DFT results

r2SCAN predicts that Sc11Ga20TcO48 [F222, No. 22] (spin polarization neglected) has an atomic volume of 10.6 Å^3/atom.